Within r2SCAN+U, orthorhombic potassium ferrate(V) (Fmm2, No. 42) is found to have a ρ of 2.87 g/cm3.
Measurements on CuSbS2 (Pnma) find a density of 4.959 g/cm³ (chalcostibite, natural mineral, specific gravity). chalcostibite copper antimony disulfide was studied in r2SCAN meta-GGA, where its ρ equals 4.93 g/cm3 and its cohesive energy of the solid equals 3.41 eV per atom.
Within r2SCAN+U, VWO4 (Cmmm) is found to have a ρ of 7.58 g/cm3 and a ΔE vs. competing phases of -21 meV/atom.
Within r2SCAN+rVV10, monoclinic NH4Br3 (Cm, No. 8) is found to have a ρ of 3.08 g/cm3, a ΔE vs. competing phases of 25 meV/atom and a cohesive energy of the solid of 2.76 eV per atom.
Within r2SCAN+U, triclinic BaFe2(AsO4)2 (P1, No. 1) is found to have a ρ of 5.03 g/cm3.
Ac6CoInGa (Immm) was studied in r2SCAN meta-GGA, where its ρ equals 8.19 g/cm3, its ΔE vs. competing phases equals 35 meV/atom, its cohesive energy of the solid equals 3.71 eV per atom and its DOS at the Fermi level equals 0.81 per eV per atom.
Within r2SCAN meta-GGA, BaEu2(BO3)2 (Cm) is found to have a ρ of 6.09 g/cm3, a ΔE vs. competing phases of 37 meV/atom, a cohesive energy of the solid of 6.26 eV per atom and a DOS at the Fermi level of 0.10 per eV per atom.
Within r2SCAN meta-GGA, orthorhombic tantalum iron phosphide (TaFeP) (Pnma, No. 62) is found to have a ρ of 11.92 g/cm3, a ΔE vs. competing phases of -47 meV/atom, a cohesive energy of the solid of 6.07 eV per atom and a DOS at the Fermi level of 0.23 per eV per atom.
Within r2SCAN meta-GGA, cubic intermetallic Fe2PtGa (F-43m, No. 216) is found to have a ρ of 11.79 g/cm3, a ΔE vs. competing phases of 44 meV/atom, a cohesive energy of the solid of 4.78 eV per atom and a DOS at the Fermi level of 0.46 per eV per atom.
Within r2SCAN meta-GGA, NaTa2NbO6 (Immm) (no spin) is found to have a ρ of 8.02 g/cm3, a cohesive energy of the solid of 6.84 eV per atom and a DOS at the Fermi level of 0.054 per eV per atom.
hexagonal tantalum rhenium silicide (TaReSi) (P-62m, No. 189) was studied in r2SCAN meta-GGA, where its ρ equals 14.84 g/cm3, its cohesive energy of the solid equals 7.25 eV per atom and its DOS at the Fermi level equals 0.734 per eV per atom.
Within r2SCAN meta-GGA, tetragonal barium titanium niobium oxide (Ba2Ti2Nb3O9) (P4/mmm, No. 123) is found to have a ρ of 6.35 g/cm3, a ΔE vs. competing phases of 59 meV/atom, a cohesive energy of the solid of 6.56 eV per atom and a DOS at the Fermi level of 0.30 per eV per atom.
Within GGA-PBE, monoclinic sodium silver tantalum oxide (NaAg2TaO4) (C2/c, No. 15) is found to have a ρ of 6.74 g/cm3 and a cohesive energy of the solid of 5.01 eV per atom.
monoclinic magnesium tin fluoride (MgSn2F6) (P2_1/c, No. 14) was studied in r2SCAN meta-GGA, where its ρ equals 3.73 g/cm3 and its cohesive energy of the solid equals 4.36 eV per atom.
rhombohedral cesium rubidium sulfide (Cs6RbS3) (R-3, No. 148) was studied in GGA-PBE, where its ρ equals 3.27 g/cm3, its ΔE vs. competing phases equals 31 meV/atom and its cohesive energy of the solid equals 2.32 eV per atom.
Within r2SCAN meta-GGA, tetragonal actinium manganese germanide (AcMn2Ge2) (I4/mmm, No. 139) is found to have a ρ of 7.62 g/cm3, a ΔE vs. competing phases of -158 meV/atom, a cohesive energy of the solid of 4.16 eV per atom and a DOS at the Fermi level of 0.29 per eV per atom.
Within GGA-PBE, rhombohedral strontium lanthanum telluride (SrLaTe2) (R-3m, No. 166) is found to have a ρ of 5.62 g/cm3, a cohesive energy of the solid of 4.30 eV per atom and a DOS at the Fermi level of 0.55 per eV per atom.
Within r2SCAN meta-GGA, K2HgO2 (I4/mmm) is found to have a ρ of 4.86 g/cm3, a ΔE vs. competing phases of -239 meV/atom and a cohesive energy of the solid of 2.77 eV per atom.
CaMg3Te4 (P-43m) was studied in r2SCAN meta-GGA, where its ρ equals 3.57 g/cm3, its ΔE vs. competing phases equals 96 meV/atom and its cohesive energy of the solid equals 3.22 eV per atom.
monoclinic Ac2O(CN2)2 (C2/c, No. 15) was studied in GGA-PBE, where its ρ equals 6.56 g/cm3, its ΔE vs. competing phases equals 7 meV/atom and its cohesive energy of the solid equals 6.53 eV per atom.
Within r2SCAN+U, tetragonal manganese vanadium oxide (Mn2VO6) (P-42_1m, No. 113) is found to have a ρ of 5.00 g/cm3 and a ΔE vs. competing phases of 25 meV/atom.
Within r2SCAN+rVV10, trigonal terbium indium telluride (TbIn4Te5) (P3m1, No. 156) is found to have a ρ of 6.24 g/cm3 and a DOS at the Fermi level of 0.656 per eV per atom.
Within r2SCAN+rVV10, cubic intermetallic CsPtHg3 (Pm-3m, No. 221) is found to have a ρ of 10.23 g/cm3, a ΔE vs. competing phases of -60 meV/atom, a cohesive energy of the solid of 2.15 eV per atom and a DOS at the Fermi level of 0.32 per eV per atom.
Within r2SCAN+rVV10, tetragonal iron telluride (Fe3Te) (P4/nmm, No. 129) is found to have a ρ of 6.89 g/cm3, a ΔE vs. competing phases of 128 meV/atom, a cohesive energy of the solid of 4.24 eV per atom and a DOS at the Fermi level of 0.89 per eV per atom.